Calculated properties

At the r2SCAN+rVV10 level, GaPO4(10-10)/BaNiO3(10-10) shows a work of separation of 0.82 J/m² and an interface dipole of 2.32 eV.